We ran DFT-PBEsol on ordered Mg0.5Zn0.5Se in #160 and found that its crystal density is 4.237 g/cm³, its average nearest-neighbor distance ⟨dNN⟩ is 2.474 angstrom, its a-axis length is 4.086 angstrom, its unit-cell edge length c is 20.14 angstrom and its mean distance d_avg of the 4 nearest atoms from the Se site is 2.508 angstrom.
When Pb3HfTi2O9 in #25 is calculated with DFT-PBEsol, the Hill shear modulus is 36.00 GPa and the VRH Young's modulus is 97.30 GPa.
We ran rigid-ion Morse (force field) on BaSrTi2O6 in #123 (+3% [110]/[001] shear strain) and found that its E_strain is 4.424 meV atom⁻¹ and its shear stress is 3.796 GPa.
We ran DFT-PBEsol on hcp Zn in #194 ([0001] axis strained uniaxially by -2%) (remark: without LO-TO splitting) and found that its maximum zone-center phonon frequency (no LO-TO splitting) is 167 1/cm. In experiments on unstrained Zn (hcp, P63/mmc), the highest zone-centre phonon is 4.57 THz (80 K, Γ3+ mode).
We ran LAK on NbZr2O6 in #164 (+2.4% (0001) biaxial strain) (remark: doubtful: the average over energy may be far from the value at the Fermi level itself, and can even change the other way) and found that its mean density of states in a window of roughly ±0.2 eV centred on EF is 0.681 states/eV per atom.
When ZrSi2GeO8 in #2 (at 12 GPa) is calculated with DFT-PBEsol, the directionally averaged hole effective mass (harmonic mean) is 1.612 m0.
We ran HSE03 on an isolated sheet of Cr4S3OBr4 (remark: doubtful: the step to a band edge, which was taken from another method's bands, may not hold here) and found that its calculated energy band gap is 1.78 eV.
We ran DFT-PBEsol on Ba2LaPO6 in #225 and found that its CBM effective mass is 0.52 m0.
When Ti2NbCo8Cu in #25 (-1% (001) biaxial strain) is calculated with MACE-MPA-0 (machine-learned potential), the cell volume per atom is 12.3 Å^3/atom.
When HfTiO4 in P-4m2 (at 3 GPa) is calculated with DFT-HSE06, the calculated energy band gap is 3.90 eV. When HfTiO4 (orthorhombic, Pbcn) is measured, the optical gap is 3.42 eV (film, annealed, indirect allowed transition, XPS Hf:Ti 0.38:0.62, optical absorption).
When In3Ag5O4 in #3 is calculated with DFT-PBE, the cell volume per atom is 19.8 Å^3/atom.
We ran DFT-PBE on BiPO5 in #9 and found that its CBM effective mass is 1.52 m0.
When HfZrTi2O8 in #3 is calculated with DFT (LDA), the CBM effective mass is 0.72 m0.
When ZrTaNbN3 in #15 ([001] axis strained by +1%, remaining dimensions unchanged) is calculated with DFT (LDA), the mean density of states in a window of roughly ±0.4 eV centred on EF is 0.339 states/eV per atom, the E_strain is 1.948 meV atom⁻¹ and the applied uniaxial stress (σ > 0 for tension) is 5.304 GPa.
When Ag5CuSn2 in #25 is calculated with MACE-MPA-0 (machine-learned potential), the Hill shear modulus is 17.92 GPa, the VRH Young's modulus is 49.44 GPa, the ν (Hill average) is 0.379, the speed of sound (longitudinal, polycrystalline) is 3.136 km/s, the polycrystalline transverse sound velocity is 1.384 km/s and the θD from elastic constants is 175.4 K.
We ran DFT-PBEsol on RbLiTa2O6 in #123 and found that its cell volume per atom is 12.6 Å^3/atom.